{"formula": "amorphous-phase Al2O3", "case": "reaction Al-O + H2O → Al-OH + H-O of one molecule with one Al-O bond, for cleavage of one 1.83 Å bond chosen for its low transition- and final-state energies, with attack on Al bound to 5 O and the leaving O bridging 3 Al at 118° and 148° to the cleaved bond", "xc": "r²SCAN+rVV10", "remark": "not checked against measurements; a learned potential made the glass; other bonds change too; the search is unsure in glasses with a metal; includes a lasting rearrangement of the glass", "energy of the pre-reaction complex relative to the gas-phase molecule and the bare glass [eV]": -1.05}
{"formula": "SiGe (F-43m) with Al on 3.12% of the Ge sites (7.3×10²⁰ cm⁻³)", "case": "ordered alloy, periodic array of neutral dopants, at the undoped r2SCAN lattice, no spin-orbit coupling", "xc": "TASK on r²SCAN geometries", "remark": "not checked against measurements", "calculated undoped host band gap [eV]": 1.105}
{"formula": "reaction SiH3Cl* → SiH2Cl* + H* on Si-terminated ZrSi2(021) (axes c < a < b)", "xc": "rev-vdW-DF2", "remark": "not checked against measurements", "energy of reaction with all species adsorbed separately [eV]": -1.22}
{"formula": "7-layer-thick WS2 film stacked AbA-BcB-CaC-AbA-BcB-CaC-AbA", "case": "sites labeled bottom to top, uppercase for anions and lowercase for cations", "xc": "rev-vdW-DF2 with spin-orbit coupling", "remark": "not checked against measurements", "share of the VBM partial charge density in layer 6 from the bottom [%]": 44, "share of the VBM partial charge density in layer 7 from the bottom [%]": 16, "conduction band minimum at 0.53 of the way along Γ–K relative to the top vacuum level [eV]": -4.666, "fraction of the CBM probability density in layer 1 from the bottom [%]": 32, "fraction of the CBM probability density in layer 2 from the bottom [%]": 38, "fraction of the CBM probability density in layer 3 from the bottom [%]": 21}
{"formula": "InGaZnO4", "sg": "P2/m", "case": "vacancy of O next to a vacancy of O, Ga and Zn ordered in rows, charge 0, on the O site with 2 Ga at 1.88 to 2.15 Å and 2 Zn at 1.97 Å, atom: Ga with 3 O at 1.90 to 1.95 Å, 1.6 Å from the defect", "xc": "HSE06 ΔSCF on r²SCAN geometries", "remark": "such values missed their lab check, which had only other elements", "change in gallium 2p binding energy from its perfect-crystal value [eV]": -0.36}
{"formula": "Al3 Ru2", "sg": "I4/mmm", "case": "randomly distributed Al_Ru substitutional defects, defect-to-lattice-site ratio 6.0:100, corresponding to 15% of the ruthenium positions", "xc": "PBEsol", "typical Ru–Ru nearest-neighbor distance [Å]": 3.06, "typical interatomic distance from ruthenium to the closest aluminum atom [Å]": 2.51, "typical Al–Al nearest-neighbor distance [Å]": 2.66}
{"formula": "a-InGaZnO (In:Ga:Zn = 2:1:3)", "case": "O atom (bonded to 3 In; to 4 In without the defect; 3.02 Å from the defect) at an O vacancy holding one H (charge -1; as H on metal; the missing O was bonded to 2 In and 2 Zn; nearest metals Zn at 1.9 Å, In at 1.9 Å, Zn at 2.3 Å, In at 2.6 Å and Zn at 3.7 Å)", "xc": "LAK on r²SCAN geometries", "remark": "such values missed their lab check; a learned potential made the glass; it may ionize in a larger cell; metals trap two of the electrons, and in HSE06 such forms are almost never as stable as charge +1", "¹⁷O C_Q [MHz]": 2.98}
{"formula": "a-InGaO (In:Ga = 1:1)", "case": "O atom (bonded to 2 In and 1 Ga; 2.37 Å from the defect) at interstitial H (charge -1; as a hydroxyl; nearest metals In at 2.4 Å, Ga at 2.5 Å, In at 2.5 Å, In at 2.7 Å and Ga at 3.0 Å)", "xc": "LAK on r²SCAN geometries", "remark": "such values missed their lab check; a learned potential made the glass; metals trap two of the electrons, and in HSE06 such forms are almost never as stable as charge +1; includes a lasting rearrangement of the glass", "¹⁷O C_Q [MHz]": 5.22}
{"formula": "bare Ru(0001)", "case": "C atom (in C2H6NSi; bonded to 3 H and N; one of 2 alike) of reacted SiH3(NMe2) (split into C2H6NSi (on Ru) and 3 × H (on Ru)), coverage 0.99 per nm²", "xc": "RPBE ΔSCF on r²SCAN+rVV10 geometries", "remark": "its lab check passed, but had no case like this; other products may be lower; the hole is probably overscreened in this small cell; a charge-transfer final state, so the main line may lie higher", "C 1s binding energy (referenced to the Fermi level, calibrated to one measured line) [eV]": 285.82}
{"formula": "HfO2 in the orthorhombic Pbcn structure with 12.5% Te substitution on the cation sublattice", "case": "no applied stress, one SQS realization with cell contents Hf28Te4O64", "xc": "PBEsol", "remark": "not checked against measurements", "relative energy (polar Pca2_1 phase = 0) [meV per formula unit]": 68.3}
{"formula": "monoclinic ZrO2, space group P21/c, doped with calcium (3.12% of cation sites) and containing 1.56% compensating oxygen vacancies", "case": "Zr31CaO63 SQS supercell, one configuration, matched to the polar phase's (001) plane at +3% biaxial strain, own lowest-energy orientation", "xc": "HSE06 on r²SCAN+rVV10 geometries", "remark": "not checked against measurements", "HOMO energy relative to the polar Pca2_1 film, anion-aligned [eV]": 0.01, "conduction-band-minimum shift from the polar Pca21 film's value, anion-aligned [eV]": 0.26}
{"formula": "SiO2(101) (α-cristobalite) with 4.9 F nm⁻²", "case": "reaction Si* + F* + HNMe2(g) → Si(NMe2)* + HF(g) at a top Si atom (originally bonded to 3 O and 1 F), surface area of 1.63 nm² per cell", "xc": "HSE06-D3(BJ)//r²SCAN+rVV10", "remark": "not checked against measurements", "ΔE of ligand uptake [eV]": 0.57}